Compound  System  Method  Remark  Electron Schottky barrier height with polarization pointing away from the interface [eV]  Schottky barrier for electrons ΦBn (P toward the contact) [eV]  Schottky barrier for holes ΦBp (P away from the contact) [eV]  EF − EV at the interface that the polarisation points towards [eV]
W/o-Hf0.5Zr0.5O2/W stack in short circuit ((001)-oriented Pca2_1 film, (110)-oriented metal)  bcc tungsten constrained to the film's in-plane cell, ordered alloy 8 cationic layers thick, one domain, sharp interfaces, 1/6 surplus oxygen per outer-layer cation on the top-electrode side, polarization defined against cubic fluorite and pointing away from that side  r²SCAN+rVV10  the same calculation in HSE06 missed its lab check  1.61  1.89  3.00  2.72